Computed values

Ru(cod)(CO)3 adsorbed on Ru(0001) precovered with 1.3 cod per nm², 1.59 nm² cell, cod: 1,5-cyclooctadiene / optB88-vdW//rev-vdW-DF2 (remark: the same calculation in rev-vdW-DF2 missed its lab check on clean surfaces; an adsorbed state may be short-lived; a ligand is bound by another atom than usual) / change in adsorption energy from the clean surface (positive if weaker): -0.08 eV
AlH(CH3)2 adsorbed on Al-terminated γ-TiAl(110) precovered with 3.7 CH3CH(CH3)O per nm², surface cell area 1.37 nm² / rev-vdW-DF2 (remark: this method missed its lab check on clean surfaces; an adsorbed state may be short-lived; the search may have missed a lower arrangement of the layer; it binds differently on the clean surface) / change in adsorption energy from the clean surface (positive if weaker): 0.19 eV
SiH2Cl* on Co/Si-terminated CoSi(100) bearing 0.6 pre-adsorbed 1,4-diisopropyl-1,4-diazabutadiene (iPr-dad) molecules per nm², 1.56 nm² cell, iPr-dad: 1,4-diisopropyl-1,4-diazabutadiene / rev-vdW-DF2 (remark: this method missed its lab check on clean surfaces; the clean surface's cell may differ in width) / change in adsorption energy from the clean surface (positive if weaker): -0.14 eV
SiH2Cl2 adsorbed on the I-precovered Si-terminated C54-TiSi2(111) surface (5.9 I/nm²), surface cell area 1.36 nm² / r²SCAN+rVV10//rev-vdW-DF2 (remark: the same calculation in rev-vdW-DF2 missed its lab check on clean surfaces; the surface itself rearranges; the layer rearranges into a lower form than its reference; an adsorbed state may be short-lived; it binds differently on the clean surface) / change in adsorption energy from the clean surface (positive if weaker): 0.04 eV
MoCl5 on H-precovered Mo(321) (10.8 H/nm²), surface cell area 1.11 nm² / r²SCAN+rVV10//rev-vdW-DF2 (remark: the same calculation in rev-vdW-DF2 missed its lab check on clean surfaces; it may split as it lands; an adsorbed state may be short-lived) / change in adsorption energy from the clean surface (positive if weaker): 1.78 eV
SiH2CH3 adsorbed on Si-terminated tetragonal MoSi2(112) precovered with 3.6 (Cp) per nm², 1.65 nm² cell / rev-vdW-DF2 (remark: this method missed its lab check on clean surfaces; the layer rearranges into a higher form than its reference, and a lower one may exist; the search may have missed a lower arrangement of the layer; the clean surface's cell may differ in width) / change in adsorption energy from the clean surface (positive if weaker): 0.79 eV
CH3 adsorbed on Al-terminated RuAl(100) precovered with 2.5 Me-amd per nm², 1.61 nm² cell, Me-amd: N,N'-dimethylacetamidinate / RPBE//rev-vdW-DF2 (remark: the same calculation in rev-vdW-DF2 missed its lab check on clean surfaces; the clean surface's cell may differ in width) / change in adsorption energy from the clean surface (positive if weaker): 0.32 eV
SiHCl3 adsorbed on the CH3-precovered Si-terminated NbSi2(10-12) surface (7.8 CH3/nm²), surface cell area 1.53 nm² / rev-vdW-DF2 (remark: this method missed its lab check on clean surfaces; the surface itself rearranges; an adsorbed state may be short-lived; may include a further rebuilding of the surface) / change in adsorption energy from the clean surface (positive if weaker): 0.06 eV
Al(C2H5)3 adsorbed on Al/Ir-terminated IrAl(110) precovered with 3.9 C2H5 per nm², 1.02 nm² cell / RPBE//rev-vdW-DF2 (remark: the same calculation in rev-vdW-DF2 missed its lab check on clean surfaces; an adsorbed state may be short-lived; it may split as it lands; a bond is so stretched that an adsorbate may be little more than its pieces) / change in adsorption energy from the clean surface (positive if weaker): 1.96 eV
Ir(MeCp)(cod) adsorbed on Ir(211) precovered with 5.5 H per nm², 1.82 nm² cell, cod: 1,5-cyclooctadiene / rev-vdW-DF2 (remark: this method missed its lab check on clean surfaces; an adsorbate's ring lies on the surface, and has nearly left its metal; it binds differently on the clean surface) / change in adsorption energy from the clean surface (positive if weaker): 1.28 eV
SiH3/CoSi2(111) (Si-terminated) with 2.7 Cp/nm² preadsorbed, surface cell area 1.49 nm² / optB88-vdW//rev-vdW-DF2 (remark: the same calculation in rev-vdW-DF2 missed its lab check on clean surfaces; the search may have missed a lower arrangement of the layer; the clean surface's cell may differ in width) / change in adsorption energy from the clean surface (positive if weaker): 0.09 eV
SiH2I2/IrSi(011) (b < a < c setting, Si-terminated) with 8.9 Cl/nm² preadsorbed, surface cell area 1.57 nm² / r²SCAN+rVV10//rev-vdW-DF2 (remark: the same calculation in rev-vdW-DF2 missed its lab check on clean surfaces; it may split as it lands; an adsorbed state may be short-lived; it binds differently on the clean surface) / change in adsorption energy from the clean surface (positive if weaker): 0.42 eV
Ni(dmap)2 adsorbed on Ni/Si-terminated NiSi(111) precovered with 13.0 Si per nm², 1.54 nm² cell, dmap: 1-dimethylamino-2-propoxide / r²SCAN+rVV10//rev-vdW-DF2 (remark: the same calculation in rev-vdW-DF2 missed its lab check on clean surfaces; an adsorbed state may be short-lived; the search may have missed a lower arrangement of the layer; the clean surface was searched harder than the layer; it binds differently on the clean surface) / change in adsorption energy from the clean surface (positive if weaker): 3.18 eV
TaI5 on Al-terminated Al3Ta(110) with 17.2 preadsorbed Al atoms per nm², surface cell area 1.4 nm² / rev-vdW-DF2 (remark: this method missed its lab check on clean surfaces; the surface itself rearranges; an adsorbed state may be short-lived) / change in adsorption energy from the clean surface (positive if weaker): 0.51 eV
OH adsorbed on the Rh(111) surface with 1.3 preadsorbed Cp ligands per nm², surface cell area 1.57 nm² / RPBE//rev-vdW-DF2 (remark: the same calculation in rev-vdW-DF2 missed its lab check on clean surfaces; the clean surface's cell may differ in width) / change in adsorption energy from the clean surface (positive if weaker): -0.08 eV
SiH4 on the Si-terminated tetragonal WSi2(112) surface at an initial O coverage of 14.5 atoms/nm², surface cell area 1.24 nm² / RPBE//rev-vdW-DF2 (remark: the same calculation in rev-vdW-DF2 missed its lab check on clean surfaces; the surface itself rearranges; the layer has a lower arrangement that the search missed; may include a further rebuilding of the surface; it binds differently on the clean surface) / change in adsorption energy from the clean surface (positive if weaker): 0.04 eV
SiH3CH3 adsorbed on Si-terminated MnP-type RhSi(011) (axes b < a < c) precovered with 8.8 CH3 per nm², 1.58 nm² cell / optB88-vdW//rev-vdW-DF2 (remark: the same calculation in rev-vdW-DF2 missed its lab check on clean surfaces; the layer rearranges into a lower form than its reference; the search may have missed a lower arrangement of the layer; it binds differently on the clean surface) / change in adsorption energy from the clean surface (positive if weaker): 0.12 eV
AlI3 adsorbed on the mixed aluminum/scandium-terminated (111) face of Al3Sc already covered with 4.3 N(CH3)2 species per square nanometer, surface cell area 1.16 nm² / rev-vdW-DF2 (remark: this method missed its lab check on clean surfaces; an adsorbed state may be short-lived; it binds differently on the clean surface) / change in adsorption energy from the clean surface (positive if weaker): 1.74 eV
SiH3SiH2 adsorbed on CsCl-type RuSi(110), Ru/Si termination, Si precoverage 14.4 nm⁻², surface cell area 0.97 nm² / optB88-vdW//rev-vdW-DF2 (remark: the same calculation in rev-vdW-DF2 missed its lab check on clean surfaces; the surface itself rearranges; a bond is so stretched that an adsorbate may be little more than its pieces; an adsorbed state may be short-lived; the clean surface was searched harder than the layer) / change in adsorption energy from the clean surface (positive if weaker): 1.51 eV
Cu(acac)2 adsorbed on Al-terminated θ-CuAl2(001) precovered with 21.9 Cu per nm², 1.83 nm² cell, acac: acetylacetonate / r²SCAN+rVV10//rev-vdW-DF2 (remark: the same calculation in rev-vdW-DF2 missed its lab check on clean surfaces; the surface itself rearranges; the layer rearranges into a lower form than its reference; an adsorbed state may be short-lived; it may split as it lands; the layer is metastable; the clean surface was searched harder than the layer) / change in adsorption energy from the clean surface (positive if weaker): 0.46 eV
SiH3SiH2 adsorbed on a silicon-terminated Mo3Si(110) slab precovered with 7.4 bromine atoms per nm², surface cell area 1.35 nm² / rev-vdW-DF2 (remark: this method missed its lab check on clean surfaces; the layer rearranges into a higher form than its reference, and a lower one may exist; an adsorbed state may be short-lived; an adsorbate has partly split) / change in adsorption energy from the clean surface (positive if weaker): 2.07 eV
Ni(dmap)2 adsorbed on Al/Ni-terminated NiAl(110) precovered with 4.9 C2H5 per nm², 1.64 nm² cell, dmap: 1-dimethylamino-2-propoxide / r²SCAN+rVV10//rev-vdW-DF2 (remark: the same calculation in rev-vdW-DF2 missed its lab check on clean surfaces; it binds differently on the clean surface) / change in adsorption energy from the clean surface (positive if weaker): 1.68 eV